hexagonal tantalum(III) nitride [P$\bar{6}$m2, No. 187], brittle cleavage along a (10$\bar{1}$0) sheet of Re solutes occupying Ta lattice sites, WC-type structure, 2.95 Re per nm² or 1 per 4 primitive cells of the plane, neutral cell, cut between atomic planes 1.70 Å apart, with N outermost on one side and Ta on the other / RPBE on rescaled r2SCAN geometries (remark: not checked against measurements; may be of another magnetic state) / change in rigid work of separation per Re atom relative to the pure crystal -2.24 eV / critical stress σ$_c$ for rigid cleavage, estimated at the r²SCAN peak-stress opening 45.4 GPa / relative change in peak traction compared with the pure crystal, estimated at the r2SCAN peak opening -17.9 %